crystal	case	functional	work function [eV]	shortest distance from the first layer to substrate Al [Å]	magnitude of the top layer's Hirshfeld spin moment per atom [μB]	top layer's d-band centre relative to the Fermi level [eV]
pseudomorphic Ag/Al(111)	3-ML overlayer	r2SCAN+rVV10	4.64	2.78	0.00	-4.44